| compound | symmetry | case | theory | remark | highest zone-center phonon [cm-1] |
|---|---|---|---|---|---|
| HgMg2Te4Zn | Pmm2, #25 | - | DFT (PBEsol) | without LO-TO splitting | 261 |
| ordered Ta1.5Nb2.5Pt | Amm2, #38 | - | PET-MAD-S 1.6 (machine-learned potential) | without LO-TO splitting | 224 |
| ordered Sr0.75Ca0.25O | Cmmm, #65 | - | rigid-ion Morse (force field) | without LO-TO splitting | 503 |
| Si7Sn | I-42m | - | DFT (PBEsol) | without LO-TO splitting | 499 |
| Pb3Zn2S2Se3 | R3m | - | DFT (r2SCAN) | without LO-TO splitting | 254 |
| antiperovskite Mg3NSb | - | at 4 GPa | DFT (PBEsol) | without LO-TO splitting | 497 |
| Al2C2NbZr3 | P3m1, #156 | - | DFT (PBEsol) | without LO-TO splitting | 600 |
| AsCo2S2Sb | P2_1, #4 | +2% strain applied along the [001] axis | PET-OMat-S+D3(BJ) (machine-learned potential) | without LO-TO splitting | 383 |
| AgBiOSe | P4/nmm, #129 | -3% equibiaxial strain in (110) | hybrid DFT (HSE06) | without LO-TO splitting | 438 |
| HfN3TiV | P3m1, #156 | - | DFT (PBEsol) | without LO-TO splitting | 591 |
| Ga3InP3Sb | R3m, #160 | +0.5% equibiaxial strain in (0001) | SevenNet-0 (machine-learned potential) | without LO-TO splitting | 344 |
| AgCdCuSiTe4 | I-4, #82 | +2% equibiaxial strain in (110) | DFT (r2SCAN) | without LO-TO splitting | 337 |